Simulation summary

| formula | space group | case | method | remark | result |
|---|---|---|---|---|---|
| indium gallium oxide (amorphous, 1 In per 2 Ga) | - | O atom (bonded to 1 In and 2 Ga; 2.98 Å from the defect) at interstitial H (charge +1; as a hydroxyl; nearest metals Ga at 2.4 Å, Ga at 2.5 Å, In at 2.6 Å, Ga at 2.9 Å and In at 3.3 Å) | LAK on r2SCAN geometries | such values missed their lab check; a learned potential made the glass; includes a lasting rearrangement of the glass | ¹⁷O NMR quadrupolar coupling parameter C_Q 5.27 MHz |
| monoclinic HfO2 | P21/c | C on O's site next to La on Hf's site, charge +2, spin 1/2, on the O site with 3 Hf at a mean 2.08 Å, about C1 symmetry, nucleus: O with 4 Hf at 2.10 to 2.23 Å, 2.65 Å from the atom with the most spin | PBEsol on HSE06 geometries | - | ¹⁷O Fermi contact term -9.21 MHz; axial component of the ¹⁷O hyperfine tensor, (A∥ − A_iso)/2 -3.02 MHz; e²qQ/h for ¹⁷O -0.98 MHz; spin-up minus spin-down electron count in the atom's Voronoi cell 0.023 electrons |
| an extra K atom in amorphous Ru46W28N26 | - | relaxed from the largest voids, mean over sites | r²SCAN | a learned potential made the glass | atoms-in-molecules (AIM) charge on K in its relaxed site 0.69 e; Bader volume of K at rest 14.2 Å3; μ(K) at the equilibrium site 0 Bohr magnetons; nearest-neighbour distance from K at its equilibrium position 2.57 angstrom |
| cubic Y2O3 | - | Cl_{O}, total magnetic moment 0 μB for q = +1 and 1 μB for q = 0 | r²SCAN | the host also self-traps holes; such values missed their lab check | emission bandwidth at 0 K for hole capture by a center of charge 0 0.54 eV |
| Ni2Al3 | P-3m1 | La migration by the vacancy mechanism, on Ni's site, paired with a vacancy of Ni | optB86b-vdW on r2SCAN geometries | not checked against measurements; an upper bound; activation energies built on it missed their lab check | migration energy in the (001) plane 2.96 eV; upper bound on the migration barrier for three-dimensional diffusion 3.46 eV |
| capacitor at V = 0 (film: wurtzite Al0.67Sc0.33N (0001), both electrodes: IrAl (001) with Ir termination) | - | 8 cation planes thick, ordered alloy with zigzag chains of the rarer cation, CsCl-type IrAl strained to fit the film, abrupt single-domain model, polarized from bottom to top, with one N moved from the film's outermost layer into the electrode at the top interface, one per 83 Å², neutral cell, planes counted from the interface that the polarization points away from | r2SCAN+rVV10 | not checked against measurements; the electrode is strained by up to 5.7% | average atoms-in-molecules (AIM) charge per cation in cation layer 7 2.22 e; average atoms-in-molecules (AIM) charge per cation in cation layer 8 2.12 e |
| short-circuited HfN(111)/Pca2_1-Hf0.5Zr0.5O2(001)/HfN(111) heterostructure with each electrode terminated by its Hf plane | - | 8 cation planes thick, ordered alloy, rock-salt HfN strained to fit the film, abrupt single-domain model, polarization counted from cubic fluorite, polarized from bottom to top, with one O moved from the film's outermost layer into the electrode at the top interface, one per 79 Å², neutral cell | LDA on r2SCAN+rVV10 geometries | the same calculation in r2SCAN+rVV10 missed its lab check; the electrode is strained by up to 5.3%; the film became distorted at an interface | energy to transfer that O atom into the electrode 6.43 eV |
| 2H-AlN | - | Be_{Al}-H_{i}, total magnetic moment 1 μB for q = -1 and 0 μB for q = -2 | HISS | one charge is never the lowest (negative U); the pair isn't bound at some charges; such values missed their lab check | vertical emission energy for radiative capture of an electron by the defect in charge state -1 1.49 eV; vertical excitation energy from the defect level to the CBM, initial charge state -2 4.70 eV; vertical photoluminescence energy for hole capture at charge -2 1.92 eV; vertical optical ionization energy, hole to the valence band, initial charge state -1 5.13 eV |
| Mn substituting for Si at the (101) twin boundary in MnP-type NiSi | - | one solute atom per 1.01 nm² | GGA-PBEsol | not checked against measurements | E_seg,min (from a substitutional site in bulk NiSi, negative if bound) -0.34 eV |
| amorphous In-Zn oxide (In:Zn = 1:3) | - | In atom (neighbours O at 2.01, 2.02, 2.09 and 2.16 Å; nearest metal Zn at 2.98 Å; 2.45 Å from the defect) at an O vacancy (charge +2; the missing O was bonded to 2 In and 2 Zn; nearest metals In at 2.4 Å, In at 2.5 Å, Zn at 2.5 Å, Zn at 2.9 Å and Zn at 2.9 Å) | HSE06 on r2SCAN geometries | such values missed their lab check, which had only other elements; a learned potential made the glass | ¹¹⁵In nuclear quadrupole coupling constant (C_Q) 357 MHz; EFG asymmetry parameter η 0.66 |
| amorphous In-Ga oxide (In:Ga = 2:1) | - | O atom (bonded to 2 In and 1 Ga at 1.87 to 2.13 Å), defect-free, quenched sample 6 | r²SCAN | such values missed their lab check; a learned potential made the glass | ¹⁷O NMR quadrupolar coupling parameter C_Q 4.90 MHz; EFG asymmetry parameter η 0.26 |
| reconstructed NH2-bearing α-cristobalite SiO2(101) carrying 4.9 adsorbed HCl per nm² | - | removal of one surface atom as SiCl4(g), 1.63 nm² slab cell | HSE06//r2SCAN+rVV10 | not checked against measurements; an upper bound; the surface is metastable, as it has a lower form | lowest-energy removal cost among the sites examined, any ligands taken off the surface 5.88 eV |